Calculated properties

With DFT-r2SCAN, we obtain for LiAg3 (space group Pm-3m) (on the lattice of PtAg3) (remark: without LO-TO splitting) a highest Γ-point phonon frequency of 291 cm^-1.